First-principles data

Compound & Case & Theory & Remark & Result \\
\hline
Si–H bond of Si(GeH$_{3}$)$_{3}$–H, a SiGe cluster model, cleaved by HF$_{2}$⁻ with NH$_{4}$⁺ in water & 3 further explicit waters, etchant at 1 mol/L, its parts already together, associative path & LC-ωPBE-D3(BJ)/SMD//B3LYP-D4 & this method missed its lab check & Gibbs energy of the reactant complex relative to the separated reactants (25 °C) 21.5 kJ/mol; Gibbs energy of the intermediate relative to the separated reactants (adduct, 25 °C) 74.4 kJ/mol; Gibbs energy of the second transition state relative to the separated reactants (Si-H breaks and H transfer, 25 °C) 91.7 kJ/mol; Gibbs energy of the product complex relative to the separated reactants (25 °C) -21.6 kJ/mol \\
SiH(GeH$_{3}$)(OH)-H + HO$_{2}$⁻ reaction (Si-H oxidation in water, cluster model of SiGe) & 3 further explicit waters, etchant at 1 mol/L, multistep oxidation & r²SCAN-D4/SMD//B3LYP-D4 & this method missed its lab check & Gibbs energy of the reactant complex relative to the separated reactants (25 °C) -16.6 kJ/mol; Gibbs energy of the first transition state relative to the separated reactants (Si-O forms, 25 °C) 20.5 kJ/mol; Gibbs energy of the intermediate relative to the separated reactants (adduct, 25 °C) -8.5 kJ/mol; Gibbs energy of the second transition state relative to the separated reactants (H-O forms, Si-H breaks, O-O breaks and H transfer, 25 °C) 4.2 kJ/mol; Gibbs energy of the product complex relative to the separated reactants (25 °C) -448.9 kJ/mol \\
the aqueous oxidation of the Si-Si bond of Si(SiH3)(SnH3)(OH)-SiH3 (a cluster model of SiGeSn) by H2O2 & 3 further explicit waters, etchant at 1 mol/L, multistep oxidation & ωB97M-V/C-PCM//B3LYP-D4 & this method missed its lab check & Gibbs energy of the reactant complex relative to the separated reactants (25 °C) 29.8 kJ/mol; Gibbs energy of the first transition state relative to the separated reactants (Si-O forms and H transfer, 25 °C) 64.7 kJ/mol; Gibbs energy of the intermediate relative to the separated reactants (adduct, 25 °C) 69.4 kJ/mol; Gibbs energy of the second transition state relative to the separated reactants (Si-O forms, Si-Si breaks, O-O breaks and 2 H transfers, 25 °C) 114.2 kJ/mol; Gibbs energy of the product complex relative to the separated reactants (25 °C) -498.2 kJ/mol \\
the aqueous oxidation of the Si-H bond of SiH(OH)2-H by HO2⁻ & 3 further explicit waters, etchant at 1 mol/L, multistep oxidation & r²SCAN-D4/SMD//B3LYP-D4 & this method missed its lab check & Gibbs energy of the reactant complex relative to the separated reactants (25 °C) -18.4 kJ/mol; Gibbs energy of the first transition state relative to the separated reactants (Si-O forms, 25 °C) 15.6 kJ/mol; Gibbs energy of the intermediate relative to the separated reactants (adduct, 25 °C) -3.4 kJ/mol; Gibbs energy of the second transition state relative to the separated reactants (H-O forms, Si-H breaks, O-O breaks and H transfer, 25 °C) 4.9 kJ/mol; Gibbs energy of the product complex relative to the separated reactants (25 °C) -454.0 kJ/mol \\
the aqueous cleavage of the Ge-Ge bond of Ge(GeH3)2(OH)-GeH3 (a cluster model of germanium) by OH⁻ with N(CH3)4⁺ & 3 further explicit waters, etchant at 1 mol/L, its parts already together, direct path with no adduct & PBE0-D3(BJ)/SMD//B3LYP-D4 & this method missed its lab check & Gibbs energy of the reactant complex relative to the separated reactants (25 °C) -2.1 kJ/mol; Gibbs energy of the intermediate relative to the separated reactants (with the bond broken and a new group on the center, 25 °C) 50.5 kJ/mol; Gibbs energy of the second transition state relative to the separated reactants (H transfer, 25 °C) 74.2 kJ/mol; Gibbs energy of the product complex relative to the separated reactants (25 °C) 20.6 kJ/mol \\
wet-etch step in which aqueous OH⁻ breaks the Ge-Si bond of the SiGe cluster model Ge(SiH$_{3}$)(OH)$_{2}$-SiH$_{3}$ & no further explicit waters, etchant at 1 mol/L, associative path & ωB97M-V/SMD//B3LYP-D4 & this method missed its lab check; with so few waters the separated reactants lie too high, so the etchant seems too reactive & Gibbs energy of the reactant complex relative to the separated reactants (25 °C) -24.8 kJ/mol; Gibbs energy of the first transition state relative to the separated reactants (Ge-O forms and H transfer, 25 °C) 3.6 kJ/mol; Gibbs energy of the first intermediate relative to the separated reactants (adduct, 25 °C) -20.3 kJ/mol; Gibbs energy of the second transition state relative to the separated reactants (Ge-Si breaks, 25 °C) 13.2 kJ/mol; Gibbs energy of the second intermediate relative to the separated reactants (with the bond broken and a new group on the center, 25 °C) 10.0 kJ/mol; Gibbs energy of the third transition state relative to the separated reactants (H transfer, 25 °C) 27.0 kJ/mol \\
the aqueous oxidation of the Ge-Ge bond of GeH2-Ge on an edge of a ten-atom cage cut from germanium and capped with H, as on a (100) face (a cluster model of germanium) by H2O2 & 3 further explicit waters, etchant at 1 mol/L, one-step oxidation & ωB97M-V/C-PCM//B3LYP-D4 & this method missed its lab check & Gibbs energy of the reactant complex relative to the separated reactants (25 °C) 40.7 kJ/mol; Gibbs energy of the product complex relative to the separated reactants (25 °C) -292.6 kJ/mol \\
aqueous cleavage of the Si-P bond of SiF3-PH2 (a cluster model of phosphorus-doped silicon) by HF & 3 further explicit waters, etchant at 1 mol/L, associative path & ωB97M-V/SMD//B3LYP-D4 & this method missed its lab check & Gibbs energy of the reactant complex relative to the separated reactants (25 °C) 34.3 kJ/mol; Gibbs energy of the first transition state relative to the separated reactants (Si-F forms and 2 H transfers, 25 °C) 35.5 kJ/mol; Gibbs energy of the first intermediate relative to the separated reactants (adduct, 25 °C) 6.8 kJ/mol; Gibbs energy of the second transition state relative to the separated reactants (2 H transfers, 25 °C) 38.3 kJ/mol; Gibbs energy of the second intermediate relative to the separated reactants (adduct, 25 °C) -20.7 kJ/mol; Gibbs energy of the third transition state relative to the separated reactants (Si-O forms, 25 °C) -11.6 kJ/mol \\
Si–Si bond scission by OH⁻ in water for the silicon model cluster Si(SiH$_{3}$)F$_{2}$–SiH$_{3}$ & 4 further explicit waters, etchant at 1 mol/L, associative path & LC-ωPBE-D3(BJ)/SMD//B3LYP-D4 & this method missed its lab check & Gibbs energy of the reactant complex relative to the separated reactants (25 °C) 22.5 kJ/mol; Gibbs energy of the first transition state relative to the separated reactants (Si-O forms and 2 H transfers, 25 °C) 24.2 kJ/mol; Gibbs energy of the intermediate relative to the separated reactants (adduct, 25 °C) -51.8 kJ/mol; Gibbs energy of the second transition state relative to the separated reactants (Si-Si breaks and H transfer, 25 °C) 7.1 kJ/mol; Gibbs energy of the product complex relative to the separated reactants (25 °C) -156.9 kJ/mol \\
the aqueous cleavage of the Ge-Si bond of Ge(OH)2-Si on an edge of a ten-atom cage cut from silicon and capped with H, as on a (100) face, with Si elsewhere (a cluster model of SiGe) by HF & 3 further explicit waters, etchant at 1 mol/L, associative path & LC-ωPBE-D3(BJ)/SMD//B3LYP-D4 & this method missed its lab check & Gibbs energy of the reactant complex relative to the separated reactants (25 °C) 13.0 kJ/mol; Gibbs energy of the first transition state relative to the separated reactants (Ge-F forms, 25 °C) 63.6 kJ/mol; Gibbs energy of the first intermediate relative to the separated reactants (adduct, 25 °C) 59.9 kJ/mol; Gibbs energy of the second intermediate relative to the separated reactants (with the bond broken and a new group on the center, 25 °C) 142.5 kJ/mol; Gibbs energy of the third transition state relative to the separated reactants (2 H transfers, 25 °C) 140.4 kJ/mol; Gibbs energy of the product complex relative to the separated reactants (25 °C) 9.8 kJ/mol \\
aqueous Ti-O scission with HCl as the etching species (TiF$_{3}$-OTi(OH)$_{3}$ cluster for TiO$_{2}$) & 3 further explicit waters, etchant at 1 mol/L, its parts already together, a path on which the metal first binds the new group & LC-ωPBE-D3(BJ)/SMD//B3LYP-D4 & this method missed its lab check; includes the metal's uptake of water; the metal may hold too few waters; forms with a further bridge, which can be much lower, were left out & Gibbs energy of the reactant complex relative to the separated reactants (25 °C) -45.1 kJ/mol; Gibbs energy of the first transition state relative to the separated reactants (Ti-Cl forms, 25 °C) -20.2 kJ/mol; Gibbs energy of the first intermediate relative to the separated reactants (with the bond whole and a new group other than water on the metal, 25 °C) -50.7 kJ/mol; Gibbs energy of the second transition state relative to the separated reactants (H transfer, 25 °C) -3.9 kJ/mol; Gibbs energy of the third transition state relative to the separated reactants (Ti-O breaks, 25 °C) 11.5 kJ/mol \\
Si–Ge oxidation by ClO⁻(aq) in SiGe modeled as the SiH$_{3}$-GeH$_{3}$ cluster & 3 further explicit waters, etchant at 1 mol/L, one-step oxidation & ωB97M-V/SMD//B3LYP-D4 & this method missed its lab check & Gibbs energy of the reactant complex relative to the separated reactants (25 °C) 26.6 kJ/mol; Gibbs energy of the transition state relative to the separated reactants (Si-O forms, Ge-O forms, Si-Ge breaks and O-Cl breaks, 25 °C) 62.1 kJ/mol; Gibbs energy of the product complex relative to the separated reactants (25 °C) -385.8 kJ/mol \\
breaking of the Hf-O bond in a cluster model of HfO$_{2}$, Hf(OH)$_{3}$-OHf(OH)$_{3}$, on reaction with F⁻ in the aqueous phase & 2 further explicit waters, etchant at 1 mol/L, a path on which the metal first binds the new group & ωB97M-V/SMD//B3LYP-D4 & this method missed its lab check; includes the metal's uptake of water; the metal may hold too few waters; forms with a further bridge, which can be much lower, were left out & Gibbs energy of the reactant complex relative to the separated reactants (25 °C) -48.5 kJ/mol; Gibbs energy of the first transition state relative to the separated reactants (Hf-F forms, 25 °C) -31.9 kJ/mol; Gibbs energy of the first intermediate relative to the separated reactants (with the bond whole and a new group other than water on the metal, 25 °C) -109.1 kJ/mol; Gibbs energy of the second transition state relative to the separated reactants (H transfer, 25 °C) -55.5 kJ/mol; Gibbs energy of the second intermediate relative to the separated reactants (with the bond whole and a new group other than water on the metal, 25 °C) -113.8 kJ/mol; Gibbs energy of the third transition state relative to the separated reactants (Hf-O breaks and H transfer, 25 °C) -57.5 kJ/mol \\
Si–N bond cleavage by HF together with H$_{3}$O⁺ in the silicon nitride cluster model Si(OH)$_{3}$-NHSi(NH$_{2}$)$_{3}$ in aqueous solution & 3 further explicit waters, etchant at 1 mol/L, its parts already together, associative path & ωB97M-V/SMD//B3LYP-D4 & this method missed its lab check & Gibbs energy of the reactant complex relative to the separated reactants (25 °C) -44.0 kJ/mol; Gibbs energy of the first transition state relative to the separated reactants (Si-F forms, 25 °C) -26.3 kJ/mol; Gibbs energy of the first intermediate relative to the separated reactants (adduct, 25 °C) -36.1 kJ/mol; Gibbs energy of the second transition state relative to the separated reactants (H transfer, 25 °C) -9.1 kJ/mol; Gibbs energy of the second intermediate relative to the separated reactants (adduct, 25 °C) -66.7 kJ/mol; Gibbs energy of the third transition state relative to the separated reactants (Si-N breaks, 25 °C) -56.8 kJ/mol \\
the aqueous cleavage of the Si-Ge bond of Si(OH)2F-GeH3 (a cluster model of SiGe) by F⁻ & 3 further explicit waters, etchant at 1 mol/L, associative path & ωB97M-V/SMD//B3LYP-D4 & this method missed its lab check & Gibbs energy of the reactant complex relative to the separated reactants (25 °C) 12.0 kJ/mol; Gibbs energy of the first transition state relative to the separated reactants (Si-F forms, 25 °C) 23.8 kJ/mol; Gibbs energy of the first intermediate relative to the separated reactants (adduct, 25 °C) 1.9 kJ/mol; Gibbs energy of the second transition state relative to the separated reactants (Si-Ge breaks, 25 °C) 30.8 kJ/mol; Gibbs energy of the second intermediate relative to the separated reactants (with the bond broken and a new group on the center, 25 °C) 6.0 kJ/mol; Gibbs energy of the third transition state relative to the separated reactants (H transfer, 25 °C) 10.6 kJ/mol \\
the aqueous cleavage of the Si-N bond of Si(NH2)2-NH in the ring Si(NH2)2NH(SiH2NH)3 (a cluster model of silicon nitride) by acid hydrolysis with H3O⁺ & 3 further explicit waters, etchant at 1 mol/L, associative path & ωB97M-V/C-PCM//B3LYP-D4 & this method missed its lab check & Gibbs energy of the reactant complex relative to the separated reactants (25 °C) -22.4 kJ/mol; Gibbs energy of the first transition state relative to the separated reactants (Si-O forms, 25 °C) 4.6 kJ/mol; Gibbs energy of the first intermediate relative to the separated reactants (adduct, 25 °C) -12.5 kJ/mol; Gibbs energy of the second transition state relative to the separated reactants (H transfer, 25 °C) -7.2 kJ/mol; Gibbs energy of the second intermediate relative to the separated reactants (adduct, 25 °C) -24.4 kJ/mol; Gibbs energy of the third transition state relative to the separated reactants (2 H transfers, 25 °C) 2.6 kJ/mol \\
wet-etch step in which aqueous OH⁻ breaks the Ge-Se bond of the GeSe cluster model GeH$_{2}$(OH)-SeGeH$_{3}$ & 3 further explicit waters, etchant at 1 mol/L, direct path with no adduct & PBE0-D3(BJ)/SMD//B3LYP-D4 & this method missed its lab check & Gibbs energy of the reactant complex relative to the separated reactants (25 °C) 2.1 kJ/mol; Gibbs energy of the transition state relative to the separated reactants (Ge-O forms, Ge-Se breaks and H transfer, 25 °C) 38.5 kJ/mol; Gibbs energy of the product complex relative to the separated reactants (25 °C) -17.1 kJ/mol \\
oxidation of the Si–H bond in the silicon cluster model SiH(SiH$_{3}$)$_{2}$–H by HO$_{2}$⁻ in aqueous solution & 4 further explicit waters, etchant at 1 mol/L, multistep oxidation & PBE0-D3(BJ)/SMD//B3LYP-D4 & this method missed its lab check & Gibbs energy of the reactant complex relative to the separated reactants (25 °C) 20.2 kJ/mol; Gibbs energy of the first transition state relative to the separated reactants (Si-O forms, 25 °C) 39.2 kJ/mol; Gibbs energy of the intermediate relative to the separated reactants (adduct, 25 °C) 29.5 kJ/mol; Gibbs energy of the second transition state relative to the separated reactants (H-O forms, Si-H breaks and O-O breaks, 25 °C) 70.2 kJ/mol; Gibbs energy of the product complex relative to the separated reactants (25 °C) -406.1 kJ/mol \\
aqueous reaction Si(OH)$_{2}$F-NHSiH$_{3}$ + H$_{2}$F$_{3}$⁻ (Si–N scission, SiN_x cluster model) & 3 further explicit waters, etchant at 1 mol/L, associative path & ωB97M-V/SMD//B3LYP-D4 & this method missed its lab check & Gibbs energy of the reactant complex relative to the separated reactants (25 °C) 3.2 kJ/mol; Gibbs energy of the first transition state relative to the separated reactants (Si-F forms and H transfer, 25 °C) 41.4 kJ/mol; Gibbs energy of the intermediate relative to the separated reactants (adduct, 25 °C) -14.3 kJ/mol; Gibbs energy of the second transition state relative to the separated reactants (Si-N breaks, 25 °C) -10.1 kJ/mol; Gibbs energy of the product complex relative to the separated reactants (25 °C) -41.5 kJ/mol \\
the aqueous cleavage of the Ge-Ge bond of Ge(GeH3)(OH)F-GeH3 (a cluster model of germanium) by OH⁻ & 3 further explicit waters, etchant at 1 mol/L, associative path & r²SCAN-D4/SMD//B3LYP-D4 & this method missed its lab check & Gibbs energy of the reactant complex relative to the separated reactants (25 °C) -2.8 kJ/mol; Gibbs energy of the first transition state relative to the separated reactants (Ge-O forms and H transfer, 25 °C) 15.2 kJ/mol; Gibbs energy of the first intermediate relative to the separated reactants (adduct, 25 °C) -12.2 kJ/mol; Gibbs energy of the second transition state relative to the separated reactants (Ge-Ge breaks, 25 °C) 48.5 kJ/mol; Gibbs energy of the second intermediate relative to the separated reactants (with the bond broken and a new group on the center, 25 °C) 42.1 kJ/mol; Gibbs energy of the third transition state relative to the separated reactants (H transfer, 25 °C) 50.7 kJ/mol \\
the aqueous cleavage of the Si-Si bond of SiH(OH)2-SiH3 (a cluster model of silicon) by HF2⁻ with NH4⁺ & 3 further explicit waters, etchant at 1 mol/L, its parts already together, associative path & ωB97M-V/C-PCM//B3LYP-D4 & this method missed its lab check & Gibbs energy of the reactant complex relative to the separated reactants (25 °C) 15.0 kJ/mol; Gibbs energy of the first transition state relative to the separated reactants (Si-F forms, 25 °C) 47.9 kJ/mol; Gibbs energy of the first intermediate relative to the separated reactants (adduct, 25 °C) 36.8 kJ/mol; Gibbs energy of the second transition state relative to the separated reactants (Si-Si breaks, 25 °C) 56.9 kJ/mol; Gibbs energy of the second intermediate relative to the separated reactants (with the bond broken and a new group on the center, 25 °C) 39.7 kJ/mol; Gibbs energy of the product complex relative to the separated reactants (25 °C) -112.7 kJ/mol \\
Sn–O bond cleavage in Sn(OH)$_{3}$-OSn(OH)$_{2}$CH$_{3}$ (tin-oxo photoresist cluster model) by HF in aqueous solution & 3 further explicit waters, etchant at 1 mol/L, a path on which the metal first binds the new group & LC-ωPBE-D3(BJ)/SMD//B3LYP-D4 & this method missed its lab check; includes the metal's uptake of water; the metal may hold too few waters; forms with a further bridge, which can be much lower, were left out & Gibbs energy of the reactant complex relative to the separated reactants (25 °C) -46.3 kJ/mol; Gibbs energy of the first transition state relative to the separated reactants (Sn-F forms and H transfer, 25 °C) -13.7 kJ/mol; Gibbs energy of the intermediate relative to the separated reactants (with the bond whole and a new group other than water on the metal, 25 °C) -69.2 kJ/mol; Gibbs energy of the second transition state relative to the separated reactants (Sn-O breaks, 25 °C) -32.3 kJ/mol; Gibbs energy of the product complex relative to the separated reactants (25 °C) -61.3 kJ/mol \\
Zr-O bond breaking by aqueous H$_{2}$O$_{2}$ in the Zr(OSiH$_{3}$)$_{2}$(OH)-OSiH$_{3}$ cluster model of Zr silicate without splitting the etchant's O-O bond & 3 further explicit waters, etchant at 1 mol/L, a path on which the metal first binds the new group & r²SCAN-D4/SMD//B3LYP-D4 & this method missed its lab check; includes the metal's uptake of water; the metal may hold too few waters; forms with a further bridge, which can be much lower, were left out & Gibbs energy of the reactant complex relative to the separated reactants (25 °C) -29.3 kJ/mol; Gibbs energy of the first transition state relative to the separated reactants (Zr-O forms, 25 °C) -1.5 kJ/mol; Gibbs energy of the first intermediate relative to the separated reactants (with the bond whole and a new group other than water on the metal, 25 °C) -23.3 kJ/mol; Gibbs energy of the second transition state relative to the separated reactants (2 H transfers, 25 °C) -10.8 kJ/mol; Gibbs energy of the second intermediate relative to the separated reactants (with the bond whole and a new group other than water on the metal, 25 °C) -25.0 kJ/mol; Gibbs energy of the third transition state relative to the separated reactants (2 H transfers, 25 °C) -28.6 kJ/mol \\
the aqueous cleavage of the Sn-O bond of Sn(OH)3-OSn(OH)3 (a cluster model of SnO2) by H3PO4 & 3 further explicit waters, etchant at 1 mol/L, a path on which the metal first binds the new group & LC-ωPBE-D3(BJ)/SMD//B3LYP-D4 & this method missed its lab check; includes the metal's uptake of water; the metal may hold too few waters; forms with a further bridge, which can be much lower, were left out & Gibbs energy of the reactant complex relative to the separated reactants (25 °C) -79.3 kJ/mol; Gibbs energy of the intermediate relative to the separated reactants (with the bond whole and a new group other than water on the metal, 25 °C) -117.9 kJ/mol; Gibbs energy of the second transition state relative to the separated reactants (Sn-O breaks, 25 °C) -72.4 kJ/mol; Gibbs energy of the product complex relative to the separated reactants (25 °C) -96.2 kJ/mol \\